{"formula": "a-InGaZnO4 (low density, 5.53 g/cc)", "case": "O atom (neighbours Zn at 1.96 Å (which has 4 O), In at 2.08 Å (4 O), In at 2.13 Å (5 O), In at 2.46 Å (5 O); 2.51 Å from the defect) at an O vacancy (charge +2; the missing O was bonded to 1 In, 1 Ga and 1 Zn; nearest metals Ga at 2.0 Å, Zn at 2.1 Å, In at 2.3 Å, Ga at 2.6 Å and Ga at 3.3 Å)", "xc": "DFT (r2SCAN)", "remark": "not checked against measurements; a learned potential made the glass; includes a lasting rearrangement of the glass; without the cell's charged background, about 0.2 eV higher per unit of positive charge; with the core hole its sign may differ", "initial-state O 1s core-level shift (CLS) from the mean O binding energy in the defect-free film [eV]": 0.77, "change in the atom's initial-state O 1s binding energy on introducing the defect [eV]": 0.72}
{"formula": "reaction Ru(C2H5)Cp(CO)2* + O* → Ru(C2H4)Cp(CO)2* + OH* on Ru(10-15) precovered with 5.9 O per nm²", "case": "1.69 nm² cell", "xc": "harmonic transition-state theory on rev-vdW-DF2", "remark": "this method missed its lab check on clean surfaces' barriers; the layer rearranges into a higher form than its reference, and a lower one may exist; the search may have missed a lower arrangement of the layer; may be too fast, as any rise to the separated fragments isn't counted", "log10 of the forward rate constant in s⁻¹ at 200 °C, per site at unit coverages": -5.7, "log10 of the forward rate constant in s⁻¹ at 300 °C, per site at unit coverages": -2.4, "log10 of the forward rate constant in s⁻¹ at 400 °C, per site at unit coverages": 0.0}
{"formula": "gas-phase reaction SiMe(NMe2)3 + H2O → SiMe(NMe2)2(OH) + HNMe2", "xc": "CCSD(T)//PBE0-D3(BJ)", "remark": "not checked against measurements; the barrier from the reactants' complex may be much higher", "enthalpy of activation, ΔH‡, at T = 298 K for a single step, with separated reactants as the zero of enthalpy [kJ/mol]": 93.1}
{"formula": "the reaction Co(CO)3* → Co(CO)2* + CO* on Co/Si-terminated CoSi2(110)", "xc": "optB88-vdW//rev-vdW-DF2", "remark": "this method puts whole depositions too far uphill", "ΔrE for separately adsorbed species [eV]": -0.36}
{"formula": "4H-silicon carbide", "case": "pair made of fluorine incorporated on the carbon sublattice and oxygen at an interstitial site, 4H polytype, charge 0, spin 1/2, on the quasi-cubic site of C, about Cs symmetry, nucleus: Si with 4 C at 1.87 to 1.90 Å, 3.06 Å from the atom with the most spin", "xc": "PBEsol on HSE06 geometries", "remark": "probably depends on the cell's size; the isotropic part lacks core polarization", "isotropic ²⁹Si hyperfine parameter A_iso [MHz]": -24.1, "anisotropic ²⁹Si hyperfine constant b (A∥ = a + 2b) [MHz]": -1.71}
{"formula": "hydroxylated α-cristobalite SiO2(101) with 4.9 single silanols per nm²", "case": "reaction O-SiH(NMe2)2* + O3 → O-SiH(NMe2)(NMeCH2-OOOH)* (oxidant's insertion; following O-H* + SiH(NMe2)3 → O-SiH(NMe2)2* + HNMe2; the grafted Si is bonded to one O of the surface), 1.63 nm² cell", "xc": "r2SCAN+rVV10", "remark": "the saddle covers only a later part of the step; the saddle may be that of another motion", "R(C-O) in the transition-state geometry, new bond [Å]": 3.12, "R(H-O) in the transition-state geometry, new bond [Å]": 0.97, "transition-state interatomic distance of the C–H bond broken in the reaction [Å]": 3.52, "νi(TS), lower bound [1/cm]": 42}
{"formula": "Zn-doped SrTiO3 perovskite (1 Zn replacing Sr per 8 f.u.)", "case": "stress-free, space group Amm2, pseudocubic axes a ≤ b ≤ c, single domain at 0 K and fixed strain", "xc": "DFT (PBEsol)", "remark": "the same calculation in r2SCAN+rVV10 missed its lab check; the cell is polar, so this may be a frozen ferroelectric's response; omits the quantum motion that keeps real SrTiO3 non-polar", "mean static dielectric constant ε0": 109, "static dielectric constant along a": 230, "εb(0)": 48.3, "static permittivity εc": 48.3}
{"formula": "amorphous In-Ga-Zn oxide (In:Ga:Zn = 10:1:1)", "case": "O atom (bonded to 3 In and 1 Zn; 3.07 Å from the defect) at an O vacancy (charge +2; the missing O was bonded to 3 In and 1 Zn; nearest metals Zn at 2.3 Å, In at 2.3 Å, In at 2.4 Å, In at 2.7 Å and Zn at 3.1 Å)", "xc": "DFT (r2SCAN)", "remark": "not checked against measurements; a learned potential made the glass; without the cell's charged background, about 0.2 eV higher per unit of positive charge; with the core hole its sign may differ", "initial-state O 1s core-level shift (CLS) from the mean O binding energy in the defect-free film [eV]": 0.68, "change in the atom's initial-state O 1s binding energy on introducing the defect [eV]": 0.37}
{"formula": "hydroxylated monoclinic HfO2(-111) surface (2.3 terminal OH/nm², 2.3 bridging OH/nm²)", "case": "C atom (bonded to 3 H and Si; one of 3 alike) of intact adsorbed SiMe3(OMe), coverage 0.76 per nm²", "xc": "HSE06 ΔSCF on r2SCAN+rVV10 geometries", "remark": "its lab check passed, but had no case like this; at best metastable, as a reacted form is lower", "binding energy Eb of the carbon 1s level with respect to the vacuum level of the surface without adsorbates (calibrated to one measured line) [eV]": 289.90}
{"formula": "gas-phase reaction Ge(OEt)4 + HF → GeF(OEt)3 + EtOH", "xc": "transition-state theory on r2SCAN-D4//PBE0-D3(BJ)", "remark": "not checked against measurements; the barrier from the reactants' complex may be much higher", "base-10 logarithm of the per-molecule reaction rate in s⁻¹ at 200 °C and p(co-reactant) = 100 Pa": 1.6, "base-10 logarithm of the per-molecule reaction rate in s⁻¹ at 300 °C and p(co-reactant) = 100 Pa": 1.9, "base-10 logarithm of the per-molecule reaction rate in s⁻¹ at 400 °C and p(co-reactant) = 100 Pa": 2.0}
{"formula": "amorphous Si3N4 with 4.3 NH2 and 4.3 NH per nm²", "case": "reaction [C5H7O2]* + Mo(cht)(CO)3 → [C5H7O2]Mo(cht)(CO)2* + CO (Mo(cht)(CO)3 = tricarbonyl(cycloheptatriene)molybdenum) at a full inhibitor layer of acetylacetone (enol) (bound by Hacac + NH2* → C5H7O2* + NH3; 3.4 per nm²), 1.16 nm² cell, gas at 10 Pa", "xc": "transition-state theory on ωB97M-V//r2SCAN+rVV10", "remark": "not checked against measurements; its edge-sharing tetrahedra may be unusually reactive; one patch of a glass that a learned potential made; the slab has a lower form; with estimated vibrations", "log10 of the rate coefficient for desorption of the gaseous product in s⁻¹ at 250 °C": 12.9}
{"formula": "bond-breaking step that turns adsorbed AlHCl2 into adsorbed AlHCl plus chlorine adatom on Al/Ir-terminated IrAl(110)", "xc": "RPBE//rev-vdW-DF2", "remark": "a bond is so stretched that an adsorbate may be little more than its pieces", "ETS − EIS, with the adsorbed reactant as initial state [eV]": 0.41}
{"formula": "freestanding ZrO2 membrane with (001) faces and 6 cation layers, derived from the polar oIII polymorph (Pca2_1)", "case": "polar axis c, at -1.5% biaxial strain, with 1 × (OH⁻ added on the positive face and H⁺ added on the negative face) per 26 Å² cell", "xc": "LDA on r2SCAN+rVV10 geometries", "remark": "not checked against measurements", "surface energy γ (mean of both faces, relative to the equally strained crystal and free H2O at 0 K) [J/m²]": 1.27, "energy relative to the bulk monoclinic (P21/c) phase without strain and free H2O at 0 K [meV per cation]": 375.7, "energy of the equally strained parent crystal relative to the unstrained bulk monoclinic (P21/c) phase [meV per cation]": 34.1}
{"formula": "gas-phase reaction [Sn(OiPr)2]2 → 2 Sn(OiPr)2", "xc": "ωB97M(2)//PBE0-D3(BJ)", "remark": "not checked against measurements", "Δ_dissH(298 K) [kJ/mol]": 168.8}
{"formula": "Mo replacing Si at the (011) twin boundary of C54-type TiSi2", "case": "3.53 solute atoms per nm², with a the shortest axis and c the longest", "xc": "DFT (r2SCAN)", "shortest Mo–Si interatomic distance [Å]": 2.46, "shortest Mo–Ti interatomic distance [Å]": 2.55, "Bader charge of the Mo solute [e]": -0.19, "expansion normal to the boundary relative to the clean boundary [Å]": 0.14}
{"formula": "P63mc phase of ZnO incorporating 2.6×10²¹ Sc atoms per cm³ in place of 6.25% of its Zn atoms", "case": "periodic array of neutral dopants, at the undoped r2SCAN lattice, no spin-orbit coupling", "xc": "LAK on r2SCAN geometries", "remark": "the same calculation in HSE06 missed its lab check", "Fermi level position above the VBM [eV]": 3.190, "increase in the optical gap ΔEg,opt [eV]": 1.954, "optical m* for n-type carriers [m0]": 0.586, "Drude plasma frequency [eV]": 2.49}
{"formula": "the reaction AlClI* → AlCl* + I* on Al-terminated γ-TiAl(110)", "xc": "RPBE//rev-vdW-DF2", "remark": "this method puts whole depositions too far uphill", "ΔrE for separately adsorbed species [eV]": 0.12}
{"formula": "interstitial hydrogen in amorphous indium zinc oxide (In:Zn = 1:3)", "case": "charge -1, with H bonded to Zn at 1.62 Å, Zn at 1.76 Å, In at 2.20 Å, and 2.49 Å from the nearest O", "xc": "DFT (r2SCAN)", "remark": "a learned potential made the glass; this method's wavenumbers just missed their lab check", "maximum harmonic vibrational wavenumber of H [1/cm]": 1716, "QB(H) [e]": -0.47}
{"formula": "clean (110) surface of molybdenum", "case": "N atom (in C6H18N3Ti; bonded to 2 C and Ti, and to Mo of the surface; one of 2 alike) of the adsorbed product of the step Ti(NMe2)4 → Ti(NMe2)3* + NMe2*, coverage 0.89 per nm²", "xc": "PBEsol ΔSCF on r2SCAN+rVV10 geometries", "remark": "its lab check passed, but had no case like this; the product may have lower forms", "N 1s BE (vs. EF, one-point calibration to experiment) [eV]": 398.70}
{"formula": "clean TiN (100) facet", "case": "tricarbonyl(1,3-cyclohexadiene)ruthenium adsorbed, 1.16 nm² cell", "xc": "rev-vdW-DF2//r2SCAN+rVV10", "remark": "not checked against measurements", "energy change on adsorption of the intact molecule (negative if bound) [eV]": -1.10}
{"formula": "gas-phase reaction [Zn(CF3)2]2 → 2 Zn(CF3)2", "xc": "ωB97M(2)//PBE0-D3(BJ)", "remark": "not checked against measurements; the dimer is a loose pair", "Δ_dissH(298 K) [kJ/mol]": 49.0}
{"formula": "the aqueous cleavage of the Si-Br bond of SiH(SiH3)2-Br (a cluster model of silicon after a halogen's etch) by F⁻", "case": "3 further explicit waters, etchant at 1 mol/L, associative path", "xc": "PBE0-D3(BJ)/SMD//B3LYP-D4", "remark": "this method missed its lab check; rough, as its top isn't a saddle", "Gibbs free energy barrier at 25 °C (largest rise from the reactants or any preceding minimum) [kJ/mol]": 37.0, "log10 of the reaction rate per bond in 1/s from the Eyring equation at 25 °C with 1 M etchant": 6.3}
{"formula": "an adlayer of CH on Si-terminated ZrSi2(021) (axes c < a < b)", "case": "0.92 nm² cell", "xc": "rev-vdW-DF2", "remark": "the surface itself rearranges", "work function for an areal density of 8.7 adsorbates per nm² [eV]": 3.99, "adsorbate Bader charge, averaged over the adlayer, at 8.7 adsorbates/nm² [e]": -1.74, "work function for an areal density of 10.9 adsorbates per nm² [eV]": 3.92, "adsorbate Bader charge, averaged over the adlayer, at 10.9 adsorbates/nm² [e]": -1.77}
{"formula": "diamond cubic Si", "sg": "Fd-3m", "case": "C on Si's site next to interstitial Cr, charge 0, spin 2, about Cs symmetry, nucleus: Si with 4 Si at 2.31 to 2.39 Å and 1 Cr at 2.57 Å, 2.57 Å from the atom with the most spin", "xc": "hybrid DFT (HSE06)", "Voronoi spin population of the atom [electrons]": 0.031, "Ns↑ − Ns↓ in the atom's PAW sphere [electrons]": -0.003, "p-orbital spin population in the atom's PAW sphere [electrons]": 0.003, "Nd↑ − Nd↓ in the atom's PAW sphere [electrons]": 0.004}
{"formula": "rupture of the Y–O linkage of Y(OH)2(H2O)–OSi(OH)3 (a molecular model of yttrium silicate) on reaction with HCl in water", "case": "3 further explicit waters, etchant at 1 mol/L, its parts already together, a path on which the metal first binds the new group", "xc": "ωB97M-V/SMD//B3LYP-D4", "remark": "this method missed its lab check; includes the metal's uptake of water; the metal may hold too few waters; forms with a further bridge, which can be much lower, were left out", "electronic energy of the entrance-channel complex relative to the separated-reactant asymptote [kJ/mol]": -179.4, "ΔE_elec of TS1 (Y-Cl formation) vs. separated reactants [kJ/mol]": -170.2, "relative electronic energy of the intermediate with the bond uncleaved and a new ligand other than water at the metal center (separated reactants = 0) [kJ/mol]": -179.9, "relative electronic energy of TS2 (Y-O scission, separated reactants as zero) [kJ/mol]": -144.2, "ΔE_elec of the product complex vs. separated reactants [kJ/mol]": -149.8}
{"formula": "the aqueous cleavage of the Ge-O bond of Ge(OH)3-OGe(OH)3 (a cluster model of GeO2) by water", "case": "3 further explicit waters, in pure water, associative path", "xc": "r2SCAN-D4/SMD//B3LYP-D4", "remark": "this method missed its lab check", "Gibbs free energy barrier at 25 °C (largest rise from the reactants or any preceding minimum) [kJ/mol]": 38.4, "log10(k_Eyring/s⁻¹) per bond at 25 °C in pure water": 6.1}
{"formula": "SiO2 on Si(001) (model 3)", "case": "Si dangling bond (backed by three Si, a model of the Pb1 centre) near the interface, 1.0 Å into the Si from interface 1, total charge 0, reaction: Si• + H2 → Si-H + H", "xc": "DFT (r2SCAN)", "remark": "one path at one site in one model; only H's modes are counted; the same calculation in HSE06 missed its lab check", "zero-point vibrational energy (ZPVE) correction to the forward barrier height, with H [eV]": -0.127, "zero-point energy correction to the forward activation energy, with deuterium [eV]": -0.090, "change in reverse barrier height due to zero-point energy, H case [eV]": 0.008, "ZPE correction to the reverse activation energy (D) [eV]": 0.006, "zero-point energy of the products minus that of the reactants, with hydrogen [eV]": -0.134, "ZPE correction to the reaction energy (D) [eV]": -0.095}
{"formula": "ionization of [Fe(C5H7O2)(H2O)4]²⁺ in water to H⁺ and the conjugate base [Fe(C5H7O2)(OH)(H2O)3]⁺", "case": "ligand, in any protonation state: acetylacetonate", "xc": "r2SCAN-D4/SMD//B3LYP-D4 with no outer waters and a literature proton hydration energy", "remark": "the same calculation in ωB97M-V/SMD missed its lab check; the method's mean absolute error on like measurements is 4.0 log units", "pKa value at 25 °C": -0.8}
{"formula": "isolated neutral Li–Au diatomic system", "case": "lowest electronic state found, relative to the separate atoms", "xc": "scalar-relativistic Hartree-Fock", "remark": "not checked against measurements", "V(r = 1.5 Å) [eV]": 3.535, "V(r = 1.6 Å) [eV]": 1.933, "V(r = 1.8 Å) [eV]": 0.039}
{"formula": "substitutional F on the O site in amorphous In-Zn-O (In:Zn = 1:1)", "case": "at an O site originally bonded to In at 2.10 Å, In at 2.14 Å, In at 2.17 Å, In at 2.18 Å, Fermi level at the conduction band minimum, against ½F2 and ½O2", "xc": "DD-PBE0", "remark": "a learned potential made the glass; not checked against measurements; one site in one model", "formation energy in charge state +1 [eV]": -0.78, "formation energy in charge state -1 [eV]": 1.11}
{"formula": "amorphous In-Ga-Zn-O (In:Ga:Zn = 4:2:3)", "case": "O atom (bonded to 2 In and 2 Ga; 3.72 Å from the defect) at interstitial H (charge +1; as a hydroxyl; nearest metals Zn at 2.3 Å, Zn at 2.4 Å, Zn at 2.4 Å, In at 2.5 Å and Ga at 3.0 Å)", "xc": "DFT (r2SCAN)", "remark": "not checked against measurements; a learned potential made the glass; without the cell's charged background, about 0.2 eV higher per unit of positive charge; with the core hole its sign may differ", "initial-state O 1s core-level shift (CLS) from the mean O binding energy in the defect-free film [eV]": 0.90, "change in the atom's initial-state O 1s binding energy on introducing the defect [eV]": 0.08}
{"formula": "an adlayer of SiF on Si-terminated PtSi(011) (axes b < a < c)", "case": "1.58 nm² cell", "xc": "rev-vdW-DF2", "work function for an areal density of 0.6 adsorbates per nm² [eV]": 5.11, "adsorbate Bader charge, averaged over the adlayer, at 0.6 adsorbates/nm² [e]": 0.49, "work function for an areal density of 2.5 adsorbates per nm² [eV]": 5.44, "adsorbate Bader charge, averaged over the adlayer, at 2.5 adsorbates/nm² [e]": 0.31, "work function for an areal density of 7.6 adsorbates per nm² [eV]": 6.06, "adsorbate Bader charge, averaged over the adlayer, at 7.6 adsorbates/nm² [e]": 0.27}